DFT results

Cu (Fm-3m), randomly placed interstitial O atoms, 5.8 per 100 lattice sites
functional: DFT-PBEsol
minimum O–O nearest-neighbor distance: 2.53 Å
closest O···Cu contact: 1.86 Å
minimum Cu–Cu nearest-neighbor distance: 2.31 Å

elementary step SiF$_{2}$N(CH$_{3}$)$_{2}$* → SiFN(CH$_{3}$)$_{2}$* + F* on the Ni-terminated (100) surface of δ-Ni$_{2}$Si (axes b < a < c)
functional: RPBE//rev-vdW-DF2
remark: not checked against measurements
reaction energy with each species adsorbed separately: 0.74 eV

Al(C$_{2}$H$_{5}$)$_{3}$Br* + TaBr$_{4}$* → Al(C$_{2}$H$_{5}$)$_{2}$Br* + Ta(C$_{2}$H$_{5}$)Br$_{4}$* on Al$_{3}$Ta(110) (Al termination)
functional: harmonic transition-state theory on RPBE//rev-vdW-DF2
remark: the barrier may be too low, as DFT didn't follow the whole path
log10 of the forward reaction rate per site in s⁻¹ at unit coverages and 200 °C: -11.5
log10 of the forward reaction rate per site in s⁻¹ at unit coverages and 300 °C: -7.3
log10 of the forward reaction rate per site in s⁻¹ at unit coverages and 400 °C: -4.4
300 °C reverse rate constant per site at unit coverages, log10(k/s⁻¹): 0.4

dissociation of RuHCl2 into RuCl2 and H in the gas phase
functional: CCSD(T)//ωB97X-D3(BJ)
remark: not checked against measurements
BDE at 0 K: 2.29 eV